First-principles data

We ran AM05 on the neutral point defect Cu_i in In4Sb3As (P-43m, cubic) (32-atom supercell, elemental reference states) (remark: doubtful: it includes the strain energy of another functional's geometry) and found that its formation energy E_f is 1.15 eV.